Calculated properties

Crystal & Space group & Functional & Remark & Result \\
\hline
trigonal ordered In$_{0.75}$Al$_{0.25}$P & P3m1 & PET-OMAD-S (machine-learned potential) & - & mean lattice thermal conductivity at 300 K 29.68 W/(m K); lattice thermal conductivity across the c axis at 300 K 33.12 W/(m K); lattice thermal conductivity along the c axis at 300 K 22.80 W/(m K); mean lattice thermal conductivity at 300 K with a single isotope of each element 29.79 W/(m K) \\
triclinic MnGeF$_6$ & P$\bar{1}$ & HISS & doubtful & hole mass (harmonic mean over directions) 2.529 m_e \\